Calculated properties

rev-vdW-DF2 run on reaction CH2NH* → CH2* + NH* on Si/Ti-terminated C54-TiSi2(131) (axes a < b < c) finished: stretched C-N bond length in the TS geometry (bond breaking) = 2.11 angstrom, magnitude of the TS imaginary frequency with the slab atoms held fixed = 312 cm^-1, Q_ads^TS (Bader, net) = -1.47 e, ΔE_ZPE‡ for the forward reaction = -0.15 eV